compound	space group	method	remark	result	experiment
ScNb2N2	R-3m	r²SCAN+D4	-	volume 13 Å³/atom	-
TlErSe2	R-3m	r²SCAN+rVV10	-	density 7.85 g/cm³; energy above competing phases -55 meV/atom	TlErSe2 (monoclinic): density 7.56 g/cm³ (X-ray)
RbMn4O8	C2/m	r²SCAN	the magnetic order is undecided	largest atomic moment 2.72 μB; magnetisation 0.00 T; size of the spin polarisation at Fermi level 0.00 %; lead of parallel spins over the best other order -9 meV per magnetic atom	-
KBaPrTeS2	Cmcm	r²SCAN+rVV10	-	bulk modulus 43 GPa	-